Calculated properties

| crystal | symmetry | system | method | result |
|---|---|---|---|---|
| AgFeO(SeO$_3$) | P2$_1$/c | - | r2SCAN+U+rVV10 | E$_f$ -0.98 eV atom⁻¹ |
| AuVCl$_6$ | P2$_1$/c | - | r2SCAN+U+rVV10 | mass density 3.91 g cm⁻³; formation energy with respect to competing phases 9 meV atom⁻¹ |
| Th$_2$SbTe | Fm$\bar{3}$m | - | r2SCAN+rVV10 | B$_0$ 91 GPa |
| NaFe4N4 | P-3m1 | (01-11) surface | r2SCAN meta-GGA | surface energy 1.41 J/m² |
| SrZnNiO3 | Pmmm | - | r2SCAN+U | mass density 5.95 g cm⁻³; formation energy with respect to competing phases 61 meV atom⁻¹ |
| TaFe2 | P63/mmc | (10-10) surface | r2SCAN meta-GGA | work function 4.36 eV |
| Fe$_4$NiPt$_2$Ga | I4/mmm | - | r2SCAN meta-GGA | shear modulus 81 GPa; modulus of elasticity in tension 213 GPa |
| Bi$_2$CuInO$_6$ | P1 | - | r2SCAN+rVV10 | cell volume per atom 12.8 Å³ per atom |
| Ag2Cu2O2(SeO3) | P-1 | - | r2SCAN+rVV10 | largest atomic magnetic moment 0.58 μB; μ$_{0M}$ 0.00 T; energy gain of the FM state over the most stable alternative spin configuration -53 meV per magnetic atom |
| Cu5InTe4 | P3m1 | - | r2SCAN+rVV10 | net magnetic moment μ 0.00 μ_B/atom |
| ScAlSiO5 | P21/c | - | the learned potential PET-MAD, at its own relaxed structure and not DFT's | MLIP-relaxed volume 10.35 Å³ per atom; formation energy ΔE$_f$ with structures relaxed and evaluated by a machine-learned interatomic potential -3.282 eV atom⁻¹; MLIP energy above competing phases (MLIP-relaxed structures) 123 meV atom⁻¹ |
| CuRuO$_4$ | Cmcm | - | r2SCAN+rVV10 | net magnetic moment μ 0.00 μ_B/atom |